ruthenium thermal ALD on the Ru(0001) surface by alternating RuOF4 and NH3 pulses, doses: 10 Pa for 2 s then 100 Pa for 10 s, with 5 s purges by a mean-field microkinetic model on optB88-vdW//rev-vdW-DF2 (worse than guessing on published processes) (remark: this model missed its lab check; no growth of Ru, with solid RuO2 favoured; that may be false, as this functional puts deposition too far uphill; not yet steady) -> net number of Ru atoms deposited per unit area per cycle at 100 °C 0.00 atoms/nm²